{"formula": "clean (0001) facet of Ru", "case": "reaction WF6 → WF5* + F*, 1.01 nm² surface unit cell", "xc": "optB88-vdW//r2SCAN+rVV10", "remark": "not checked against measurements", "reaction energy to the adsorbed products relative to the separated reactants (annealed surface) [eV]": -1.00}